- near-interface C dangling bond with three Si neighbours at nitrided SiO₂ on the (0001) and (000-1) faces of 4H-SiC, 0.9 Å into the 4H-SiC from interface 2, the C face, (000-1), of 4H-SiC against nitrided SiO2, total charge 0, reaction: C• + H2 → C-H + H: r2SCAN (remark: one path at one site in one model; the same calculation in HSE06 missed its lab check) activation barrier in the forward direction 0.13 eV, Ea,rev 0.08 eV, total-energy change from initial to final state 0.05 eV